[HISS] Pd1 Sb1 Sr1(11-20) surface in P6_3/mmc, #194, film 11.2 angstroms in thickness: work function Φ = 4.16 eV